First-principles data

crystal & space group & system & functional & remark & result \\
\hline
bare Mo(110) & - & reaction MoO2Cl2 → MoO2Cl* + Cl* at a full inhibitor layer of methoxytrimethylsilane (bound by SiMe3(OMe) → SiC4H11O* + ½ H2; 2.6 per nm²), 1.54 nm² cell, gas at 10 Pa & transition-state theory on r2SCAN+rVV10 & not checked against measurements; an unconfirmed saddle; with estimated vibrations & Arrhenius activation energy at 400 °C, relative to the adsorbed state 0.12 eV; log10(A / s⁻¹) for the reaction from the adsorbed state at 400 °C 13.2; log k (base 10, k in s⁻¹) for the surface reaction from the adsorbed state at 400 °C 12.3; log10 of the back-reaction rate constant in s⁻¹ at 400 °C 10.1; lg(rf / s⁻¹) per site, reverse reaction excluded, T = 400 °C 4.2 \\
amorphous InGaZnO4 quenched at 270 K/ps & - & O atom (bonded to 1 In, 1 Ga and 1 Zn; to 2 In and 1 Ga without the defect; 2.52 Å from the defect) at an O vacancy (charge +2; the missing O was bonded to 1 In and 3 Zn; nearest metals Zn at 1.9 Å, Zn at 2.1 Å, In at 2.6 Å, Zn at 2.9 Å and Ga at 3.3 Å) & DFT (r2SCAN) & such values missed their lab check; a learned potential made the glass; includes a lasting rearrangement of the glass; the sign means little, as η is near 1 & ¹⁷O C_Q 5.10 MHz; asymmetry ηQ of the quadrupole coupling tensor 0.93 \\
Si at a (10-12)[1-210] STGB in hcp Ru & - & substituting for Ru, 1.46 solute atoms per nm² & DFT (r2SCAN) & - & minimum Si-Ru internuclear distance 2.50 angstrom; net atomic charge of the Si solute from Bader analysis 0.51 e; extra boundary-normal displacement of the grains compared with the clean boundary (positive = expansion) -0.04 angstrom \\
gas-phase reaction Si(NEtMe)(OMe)3 → SiH(OMe)3 + MeN=CHMe & - & - & ωB97M-V//PBE0-D3(BJ) & not checked against measurements & enthalpy of reaction at 298 K 150.5 kJ mol⁻¹; reaction Gibbs free energy at 298 K and 1 bar 95 kJ mol⁻¹; reaction Gibbs free energy at 500 K and 1 bar 55 kJ mol⁻¹; reaction Gibbs free energy at 700 K and 1 bar 16 kJ mol⁻¹ \\
elemental rhodium & #225 & suspended (100)-oriented film, 2.28 nm in thickness,, 12 atomic layers, 300 K, current along [001] & PBEsol on rescaled r2SCAN geometries & not checked against measurements & G_ball/W (ΔEF = -0.2 eV) 54.6 G₀/nm; G_ball/W (ΔEF = -0.1 eV) 55.8 G₀/nm; G_ball/W (ΔEF = +0.1 eV) 55.1 G₀/nm; G_ball/W (ΔEF = +0.2 eV) 56.3 G₀/nm \\
perovskite-type SrTiO3 in which hafnium replaces 1 of the titanium atoms in 4 formula units & - & (110) film at +2% biaxial strain, space group P1, pseudocubic axes a ≤ b, single domain at 0 K and fixed strain & r2SCAN+rVV10 with PBEsol's Born charges and ε∞ & this method missed its lab check; for one orientation of the dopants; the field probably drives it into or near another form; the cell is polar, so this may be a frozen ferroelectric's response; omits the quantum motion that keeps real SrTiO3 non-polar & ΔD/(ε0 ΔE) normal to the film between E = ±1 MV/cm 136; P_ind normal to the film (E = 1 MV/cm, stiffer sense) 6.66 μC/cm²; out-of-plane energy storage density at 1 MV/cm (stiffer polarity) 3.53 J/cm³ \\
reaction CoH(CO)3(g) + e⁻ → Co(CO)3⁺(g) + H(g) + 2e⁻ & - & - & CCSD(T)//ωB97X-D3(BJ) & not checked against measurements; some of this molecule's thresholds have a large triples correction & thermochemical reaction threshold ΔE(0 K) 9.97 eV \\
tetragonal (P42/nmc) HfO2:Sr with Sr at a cation-site fraction of 3.12% and compensating V_O at an O-site fraction of 1.56% & - & clamped to the polar phase's (111) plane at +2% biaxial strain, in its own lowest orientation, one quasi-random Hf31SrO63 cell & HSE06 on r2SCAN+rVV10 geometries & the same calculation in r2SCAN+rVV10 missed its lab check; the tetragonal cell is distorted, and is tetragonal only on average & relative energy with respect to the ferroelectric Pca2_1 film 20.1 meV per formula unit \\
Si–N bond cleavage in Si(NH2)2F-NHSiH3 (a silicon nitride cluster model) by HF2⁻ with NH4⁺ in aqueous solution & - & 3 further explicit waters, etchant at 1 mol/L, its parts already together, associative path & ωB97M-V/C-PCM//B3LYP-D4 & this method missed its lab check & G(reactant complex) − G(separated reactants) at 25 °C 39.4 kJ mol⁻¹; ΔG of TS1 for Si-F bond formation at 25 °C with respect to the separate reactants 51.6 kJ mol⁻¹; G_rel of the 1st intermediate (adduct, T = 25 °C, referenced to separated reactants) -19.7 kJ mol⁻¹; ΔG of TS2 vs. separated reactants (H transfer, 25 °C) 6.5 kJ mol⁻¹; Gibbs free energy change from the separated reactants to the second intermediate, an adduct, at 25 °C -7.2 kJ mol⁻¹; Gibbs free energy of TS3 (Si-F bond formation) relative to the separated reactants at 25 °C -1.9 kJ mol⁻¹ \\
reaction SiH3SiHSiH3* → SiH3SiH* + SiH3* on Si/Ti-terminated C54-TiSi2(131) (axes a < b < c) & - & - & harmonic transition-state theory on r2SCAN+rVV10//rev-vdW-DF2 & the same calculation in rev-vdW-DF2 missed its lab check on barriers; the saddle has no imaginary mode on a rigid slab; the barrier may be too low, as DFT didn't follow the whole path & decadic logarithm of the forward rate coefficient in s⁻¹ at 200 °C 12.3; decadic logarithm of the forward rate coefficient in s⁻¹ at 300 °C 12.4; decadic logarithm of the forward rate coefficient in s⁻¹ at 400 °C 12.4 \\
(101) face of α-cristobalite (SiO2) bearing 4.9 chlorine atoms per square nanometer & - & butanethiol adsorbed, 1.63 nm² cell & r2SCAN+rVV10 & not checked against measurements & energy change on adsorption of the intact molecule (negative if bound) -0.41 eV \\
Mo3Al & #223 & off-center C_Al & LAK + defect scattering theory & not checked against measurements; another form has nearly the same energy & residual resistivity per atomic percent in the dilute limit 17.1 μΩ cm per at.% \\
RhH(PF3)3 adsorbed on Si-terminated MnP-type RhSi(011) (axes b < a < c) & - & - & RPBE//rev-vdW-DF2 & the same calculation in rev-vdW-DF2 missed its lab check & formation energy referenced to solid Rh and gas-phase HF, PH3 and H2 -5.19 eV \\
amorphous In-Ga-Zn-O (In:Ga:Zn = 1:1:2) & - & In atom (neighbours O at 2.09, 2.09, 2.28 and 2.34 Å; nearest metal Zn at 3.00 Å; 1.6 Å from the defect) with the most spin in its sphere at an O vacancy holding one H (charge 0; as H on metal; the missing O was bonded to 1 In and 2 Zn; nearest metals In at 1.6 Å, Zn at 2.2 Å, Zn at 2.4 Å, Zn at 3.1 Å and Ga at 3.4 Å) & DFT (r2SCAN) & not checked against measurements; a learned potential made the glass; it may ionize in a larger cell; this method's Ga and In couplings were 30 to 70% too small in two measured radicals; the isotropic part lacks core polarization; this form is never the stable one in HSE06 & A_iso(¹¹⁵In) 3287 MHz; principal hyperfine parameter Aii of ¹¹⁵In (smallest in magnitude) 3214 MHz; intermediate-magnitude principal value of the ¹¹⁵In hyperfine tensor 3219 MHz; principal ¹¹⁵In hyperfine coupling constant of greatest magnitude 3427 MHz \\
the CsCl-type RuAl(110) / 4 atomic planes of bcc Mo(110) / CsCl-type RuAl(110) junction & - & listed from the bottom up, matched at 2:4:2 surface cells, strained by up to 3.5%, close-packed rows parallel & DFT (r2SCAN) & this method missed its lab check; an idealized interface; it has moments that may be an artifact & work of adhesion (W_adh) of the upper RuAl to the Mo interlayer 5.54 J/m2 \\
elemental tantalum & #229 & La_Ta at the (112) CTB, after sliding sideways from the ideal structure & DFT (r2SCAN) & - & Bader charge of La at the site nearest the fault plane 0.20 e; nearest-neighbour distance of La at the site closest to the fault plane 2.849 angstrom; lanthanum Bader net charge away from the fault (bulk-like site) 0.13 e; nearest-neighbor distance of La far from the fault 2.938 angstrom; defect relaxation volume away from the fault, in the bulk-like region 7.9 Å3 \\